First-principles data

Calculations on HfO2:La (Pca2₁, 6.25% cation-site substitution, 1.56% of O sites vacant for charge balance) ((111)-oriented film, ε = +3% (biaxial), one Hf30La2O63 special quasirandom structure, monodomain, x1 along the long cell axis, x3 along P referenced to fluorite) with LDA (remark: not checked against measurements) yield a d33,f along the film normal of 0.48 pm/V.